First-principles data

When tetragonal Mn2HfP2 (space group I4/mmm, tetragonal) is calculated with HSE06 hybrid DFT, the DOS near EF (about ±0.2 eV) is 0.439 states/eV per atom. When a (11-20) slab of hexagonal CuNbSe2 (space group P6_3mc, hexagonal) (8.8 Å thick) is calculated with GGA-PBEsol, the DOS near EF (about ±0.2 eV) is 0.394 states/eV per atom. When a (010) film of PtCoGe (about 9 Å thick (on the ordered crystal's own axes), with Ru for the outermost Co) is calculated with HSE06 hybrid DFT, the DOS near EF (about ±0.2 eV) is 0.315 states/eV per atom, the degree of spin polarisation around EF is 2.03 % and the maximum spin magnetic moment on a single atom is 1.918 μ_B. We ran GGA-PBEsol on a (101) slab of tetragonal Al4Ta2Zr (space group I4/mmm, tetragonal) (4.2 Å thick) and found that its DOS near EF (about ±0.2 eV) is 0.912 states/eV per atom. We ran WC on a (101) slab of tetragonal CuAuPd4 (space group P4/mmm, tetragonal) (10.7 Å thick) and found that its DOS near EF (about ±0.2 eV) is 1.353 states/eV per atom. When a (110) slab of tetragonal AlCu4Y5 (space group P4/mmm, tetragonal) (7.3 Å thick) is calculated with HSE06 hybrid DFT, the DOS near EF (about ±0.2 eV) is 0.651 states/eV per atom. We ran HISS+SOC on the (001) surface of AgS2 (space group Pa-3) (12.2 Å film) and found that its DOS near EF (about ±0.2 eV) is 0.402 states/eV per atom. When rhombohedral Ti2MgC (space group R-3m, rhombohedral) is calculated with AM05, the DOS near EF (about ±0.2 eV) is 0.563 states/eV per atom and the Fermi velocity averaged over the Fermi surface is 2.553 10⁵ m/s. We ran GGA-PBEsol on a slab model of the (001) surface of In2PdLa (thickness ≈ 11 Å, Cd substituted for the outermost In) (remark: doubtful) and found that its DOS near EF (about ±0.2 eV) is 0.701 states/eV per atom. When ScMo2Al4 (space group I4/mmm) is calculated with SG4, the DOS near EF (about ±0.2 eV) is 0.506 states/eV per atom. When a (10-10) slab of trigonal Cu2YLiP2 (space group P-3m1, trigonal) (3.4 Å thick) is calculated with BEEF-vdW, the DOS near EF (about ±0.2 eV) is 0.300 states/eV per atom. We ran DFT-LDA on a (001) slab of monoclinic Zn2Au2Ni (space group C2/m, monoclinic) (15.9 Å thick) and found that its DOS near EF (about ±0.2 eV) is 0.430 states/eV per atom. When a (110) slab of orthorhombic ZnSc3N (space group Cmcm, orthorhombic) (6.3 Å thick) is calculated with HISS, the DOS near EF (about ±0.2 eV) is 0.632 states/eV per atom. We ran HSE06 hybrid DFT on a (110) slab of orthorhombic ZrGe (space group Pnma, orthorhombic) (6.8 Å thick) and found that its DOS near EF (about ±0.2 eV) is 0.435 states/eV per atom. We ran r2SCAN meta-GGA on a (11-20) slab of trigonal AgCo (space group P3m1, trigonal) (6.7 Å thick) and found that its DOS near EF (about ±0.2 eV) is 0.551 states/eV per atom, its degree of spin polarisation around EF is -50.43 % and its maximum spin magnetic moment on a single atom is 2.148 μ_B. We ran WC on a slab model of the (001) surface of TiGe (≈9-Å-thick layer) and found that its DOS near EF (about ±0.2 eV) is 0.489 states/eV per atom. When the (100) surface of RuRh2Pt (space group I-4m2) (5.7 Å film) is calculated with GGA-PBEsol, the DOS near EF (about ±0.2 eV) is 1.431 states/eV per atom. We ran r2SCAN meta-GGA on hexagonal AlCoTi (space group P-62m, hexagonal) and found that its DOS near EF (about ±0.2 eV) is 0.530 states/eV per atom, its degree of spin polarisation around EF is 5.24 % and its maximum spin magnetic moment on a single atom is 0.543 μ_B. When hexagonal Ga5IrSc3 (space group P-62m, hexagonal) is calculated with GGA-PBEsol (remark: doubtful), the DOS near EF (about ±0.2 eV) is 0.360 states/eV per atom. When a 2D form of trigonal Nb3S4 (space group P-3m1, trigonal) (layer number N = 1) is calculated with vdW-DF, the DOS near EF (about ±0.2 eV) is 0.291 states/eV per atom. When the (110) surface of V3PdCu (space group I4mm) (4.2 Å film) is calculated with r2SCAN+SOC, the DOS near EF (about ±0.2 eV) is 1.000 states/eV per atom. When a (110) film of MgY2Au (about 8 Å thick, with Hg for the outermost Au) is calculated with GGA-PBEsol, the DOS near EF (about ±0.2 eV) is 1.355 states/eV per atom. We ran SCAN+rVV10 on MgYNi2Si2 (space group P-3m1) and found that its DOS near EF (about ±0.2 eV) is 0.472 states/eV per atom. When a (001) slab of tetragonal NbTi2 (space group I4/mmm, tetragonal) (4.4 Å thick) is calculated with HSE06 hybrid DFT, the DOS near EF (about ±0.2 eV) is 1.368 states/eV per atom.